- rhombohedral Cd1 Se1 Te1 Zn1 [R3m]: DFT (r2SCAN) lattice parameter a 4.332 Å, unit cell dimension c 21.19 Å, crystallographic density Dx 5.560 g/cm^3, mean nearest-neighbour distance 2.552 Å, d_min(Se–first shell) 2.448 Å, maximum distance from Se to its first-shell neighbors 2.661 Å